Simulation summary

In experiments on Co (Fm-3m), the saturation moment per atom is 1.753 μB (fcc, 0 K). Calculations on Co (Fm-3m, cubic) with DFT-PBE yield a magnetization M of 1.7 Bohr magnetons per atom.

With vdW-DF-C09, we obtain for a thin (110)-oriented layer of manganese nickel silicide MnNi2Si (thickness: approx. 8 Å) a magnetization M of 1.0 Bohr magnetons per atom.

With WC, we obtain for the (100) facet of titanium chromium oxide TiCrO4 (Pmn2_1, orthorhombic) (5.8 Å thick film) a magnetization M of 0.3 Bohr magnetons per atom.

Calculations on the Fe-Co-Ni compound FeCo2Ni5 (Pm, monoclinic) with DFT-PBE yield a magnetization M of 1.1 Bohr magnetons per atom.

Calculations on the (11-20) facet of Ni-Cu compound Ni2Cu (P-3m1, trigonal) (6.3 Å thick film) with DFT (LDA) yield a magnetization M of 0.4 Bohr magnetons per atom.

With DFT (LDA), we obtain for a two-dimensional structure of vanadium tin selenide VSnSe4 (P2/m, monoclinic) (layer count 2) a magnetization M of 0.1 Bohr magnetons per atom.

With DFT-PBE, we obtain for the (110) facet of Co-Pt-Pd-Ni compound CoPtPdNi (P4mm, tetragonal) (3.8 Å thick film) a magnetization M of 0.9 Bohr magnetons per atom.

With DFT-PBEsol, we obtain for Ta2RuFePb4O12 (I4/mmm, tetragonal) a magnetization M of 0.3 Bohr magnetons per atom.

With DFT-PBE, we obtain for the lanthanum erbium oxide LaErO3 (P3m1, trigonal) a magnetization M of 0.6 Bohr magnetons per atom.

Calculations on the (111) surface of Ni (Fm-3m) (10.2 Å film) with DFT (LDA) yield a magnetization M of 0.6 Bohr magnetons per atom.

With DFT-PBEsol, we obtain for a thin (101)-oriented layer of Ni-Fe compound NiFe (thickness ≈ 10 Å, indexed as {111} in the underlying cubic cell, Al substituted for the outermost Fe) a magnetization M of 0.9 Bohr magnetons per atom.

Calculations on B2 AlFe with DFT-PBE yield a magnetization M of 0.4 Bohr magnetons per atom.